DFT results

* rhombohedral ZnSrO2 (R-3m), (10-10) biaxial strain, ε = -2%: r2SCAN lowest optical phonon at the zone centre (negative if imaginary) 117.4 cm⁻¹, mean electronic relative permittivity 3.209, long-wavelength refractive index (mean over directions) 1.791
* monoclinic GaInSc2N4 (Pm): SOGGA lowest optical phonon at the zone centre (negative if imaginary) 101.7 cm⁻¹
* tetragonal Cu6ScY (P4/mmm): PBEsol lowest optical phonon at the zone centre (negative if imaginary) -55.67 cm⁻¹
* hexagonal ZnLaAs (P63/mmc): optB88-vdW (remark: doubtful: the pseudopotential, basis or grid may have caused an error) lowest optical phonon at the zone centre (negative if imaginary) 66.17 cm⁻¹
* tetragonal CoSc4 (I4/m), +1% biaxial strain parallel to (100), zero out-of-plane strain: r2SCAN lowest optical phonon at the zone centre (negative if imaginary) 91.32 cm⁻¹
* rhombohedral Ag3NiMg2 (R-3m): r2SCAN lowest optical phonon at the zone centre (negative if imaginary) -27.44 cm⁻¹
* tetragonal GeSbO2I (I4mm): SevenNet-0 (machine-learned potential) lowest optical phonon at the zone centre (negative if imaginary) -45.09 cm⁻¹
* tetragonal Ir2Ti2Ca (I4/mmm): SevenNet-l3i5 (machine-learned potential) lowest optical phonon at the zone centre (negative if imaginary) 77.77 cm⁻¹
* FeSi (Pm-3m), +3% biaxial strain in the (001) plane: HSE06 lowest optical phonon at the zone centre (negative if imaginary) 283.9 cm⁻¹
* trigonal SnZrHf2Se8 (P3m1), +2.4% shear, axes [11-20] and [0001]: PET-OMat-S+D3(BJ) (machine-learned potential) lowest optical phonon at the zone centre (negative if imaginary) 16.08 cm⁻¹
* P2Se5 (Fdd2), on the lattice of As2Se5: PBEsol lowest optical phonon at the zone centre (negative if imaginary) 10.03 cm⁻¹, mean electronic relative permittivity 5.099, long-wavelength refractive index (mean over directions) 2.258
* rhombohedral Ga4PBi2Sb (R3m): r2SCAN lowest optical phonon at the zone centre (negative if imaginary) 29.64 cm⁻¹
* Be2Zn3S4Te (R3m): r2SCAN lowest optical phonon at the zone centre (negative if imaginary) 49.75 cm⁻¹, mean lattice thermal conductivity at 300 K 16.51 W/(m K), lattice thermal conductivity across the c axis at 300 K 18.33 W/(m K), mean lattice thermal conductivity at 300 K with a single isotope of each element 17.94 W/(m K)
* orthorhombic Zn2MgS2Te (Imm2): PBEsol lowest optical phonon at the zone centre (negative if imaginary) 52.02 cm⁻¹
* hexagonal BeO (P63/m), 1.5 GPa: r2SCAN lowest optical phonon at the zone centre (negative if imaginary) 243.6 cm⁻¹, mean lattice thermal conductivity at 300 K 78.60 W/(m K), lattice thermal conductivity across the c axis at 300 K 52.22 W/(m K), lattice thermal conductivity along the c axis at 300 K 131.3 W/(m K), mean lattice thermal conductivity at 300 K with a single isotope of each element 78.80 W/(m K) [experiment: BeO (P63mc) at ambient pressure: thermal conductivity = 220 W/(m K); BeO (bromellite, P63mc) at ambient pressure: thermal conductivity = 370 W/(m K) (in the basal plane); BeO (wurtzite, P63mc) at ambient pressure: thermal conductivity = 250 W/(m K) (ceramic)]
* tetragonal Ni2PdVGe2 (P4mm), 15 GPa: HSE06 lowest optical phonon at the zone centre (negative if imaginary) 110.9 cm⁻¹